- CdHo2Ge2 (P4/mbm, No. 127): r²SCAN modulus of rigidity (G) 54.3 GPa, E 134 GPa, Poisson's ratio σ 0.23, ρ_calc 8.94 g cm⁻³, bulk modulus (K) 83.6 GPa, universal elastic anisotropy index 0.67
- CdPmTlCl6 (P-31c, No. 163): r2SCAN+rVV10 (remark: 4f levels left out) hull distance 76 meV/atom, ρ_calc 4.02 g cm⁻³, E_form (SOC) -1.897 eV/atom
- In2Pd8Hf (C2/m, No. 12): r²SCAN closest Pd–In contact distance 2.71 Å, closest Hf–Pd contact distance 2.75 Å, smallest palladium–palladium separation d_min 2.76 Å
- Zn5Cu4Pt (P4/mmm, No. 123): r²SCAN mean Pt Bader volume 18.4 Å^3, mean Cu Bader volume 12.7 Å^3, mean Zn Bader volume 11.8 Å^3
- GeVO2 (C2/m, No. 12): r2SCAN+U second-order elastic constant C11 182 GPa, second-order elastic constant C12 70.6 GPa, second-order elastic constant C13 84.7 GPa, second-order elastic constant C22 254 GPa, second-order elastic constant C23 61.7 GPa, second-order elastic constant C33 362 GPa
- AuPt4Pd2 (C2/m, No. 12): r²SCAN formation enthalpy -0.01 eV/atom
- C30H26I2N6Pd (P-1, No. 2): r2SCAN+rVV10 mean N Bader volume 10.8 Å^3, mean H Bader volume 6.6 Å^3, mean Pd Bader volume 19.8 Å^3, mean C Bader volume 10.8 Å^3, mean I Bader volume 49.2 Å^3
- Na2CuH3 (Cmce): r²SCAN energy separation between the two highest valence bands 0.03 eV
- UPb2Rb3S6 (C2/m, No. 12): r2SCAN+rVV10 shifted to the HSE06 gap calculated absorption onset energy minus bandgap 0.44 eV, photon energy at which the direct absorption coefficient reaches 10 μm⁻¹ 3.11 eV, direct absorption coefficient at 589 nm 0.00 per μm, limiting efficiency of a 0.5-micrometre-thick solar cell based on the direct absorption spectrum 8.3 %
- Y2AuZn5 (Cmcm): r²SCAN ρλ along the worst axis 35.3 ×10⁻¹⁶ Ω m²
- C14H16N2OS (P21, No. 4): r2SCAN+rVV10 electron effective mass mn* (density of states) 14 m₀, effective DOS Nc (T = 300 K) 1.3e+21 cm⁻³, E_CB2 − E_CB1 0.00 eV, hole mass 16 m₀, mdh* 11 m₀, valence band effective density of states Nv at room temperature 9.6e+20 cm⁻³
- Tl3SmHo2S6 (C2/m): r2SCAN+rVV10 (remark: 4f levels left out) hull distance 2 meV/atom, ρ_calc 6.88 g cm⁻³, E_form (SOC) -1.692 eV/atom
- ordered K0.5Li0.5IBr3 (P1, No. 1): r2SCAN+rVV10 DOS(EF) (with SOC) 0.11 per eV per atom
- AlHf2C (R-3m, No. 166): r²SCAN modulus of the aluminum nuclear quadrupole coupling e²Qq/h 19.5 MHz, highest nuclear quadrupole resonance frequency of aluminum 5.84 MHz, Vzz(C) 0.15 ×10²¹ V/m², EFG asymmetry (C) 0.00
- MnNiTe2 (P21/c, No. 14): r2SCAN+rVV10 μ_Ni -0.39 μB, μ_Mn 3.84 μB
- C6H9ClN2O6S (P21, No. 4): HSE calculated Eg 5.08 eV
- Ba4NiRe2O12 (R-3m): r2SCAN+U magnetic moment per atom 0.11 μB per atom
- PtNi2Cr (P4/mmm, No. 123): r²SCAN plasma frequency 4.93 eV, Fermi velocity vF (rms) 3.76 ×10⁵ m/s, electrical resistivity times electron MFP 8.59 ×10⁻¹⁶ Ω m², smallest intraband plasma frequency 4.85 eV, maximum plasma energy ħω_p 5.08 eV, resistivity × MFP along the best axis 7.77 ×10⁻¹⁶ Ω m²
- Hg3K2F8 (C2/m, No. 12): r2SCAN shifted to the HSE06 gap photon energy at which the direct absorption coefficient reaches 1 μm⁻¹ 4.52 eV, calculated absorption onset energy minus bandgap 0.76 eV, photon energy at which the direct absorption coefficient reaches 10 μm⁻¹ 5.70 eV, direct absorption coefficient at 589 nm 0.00 per μm, limiting efficiency of a 0.5-micrometre-thick solar cell based on the direct absorption spectrum 0.0 %
- In3Ir2La3 (C2/m, No. 12): r²SCAN DOS(EF) (with SOC) 0.46 per eV per atom
- MnMoNb4 (P4/mmm, No. 123): r²SCAN density of electronic states at εF 0.59 per eV per atom
- CuNi9Zr2 (P4/mmm, No. 123): r²SCAN density of electronic states at εF 0.53 per eV per atom
- ReCs2H9 (P-62m, No. 189): r2SCAN shifted to the HSE06 gap no(589 nm) 1.73, refractive index along the c axis at 589 nm 1.72
- C9H12N6OS (P-1, No. 2): r2SCAN+rVV10 Vzz(O) -12.8 ×10²¹ V/m², EFG asymmetry (O) 0.76, modulus of the oxygen nuclear quadrupole coupling e²Qq/h 7.91 MHz, highest nuclear quadrupole resonance frequency of oxygen 2.18 MHz, Vzz(S) -23.0 ×10²¹ V/m², EFG asymmetry (S) 0.76